revPBE gives PdTe₂ (P3̄m1) (pressurized to 8 GPa) a density of states within about 0.2 eV of the Fermi level of 0.449 states/eV per atom and a mean Fermi velocity of 7.276 10⁵ m/s. DFT-LDA predicts that monoclinic WZnSr₂O₆ ((001)-plane biaxial strain: -1%) has a longest distance from O to its first shell of neighbours of 2.090 Å and a strain normal to the (001) plane of 1.205 %. DFT (PBEsol) predicts that Pt₂WSi₃ (Pmc2₁) has a volume of 15 Å³ per atom. MACE-MPA-0 (machine-learned potential) predicts that ordered Hf₀.₅Ti₀.₅O₂ (P4̄m2) (lattice fixed to that of HfZrO₄) (remark: without LO-TO splitting) has a top optical phonon of 606 cm⁻¹.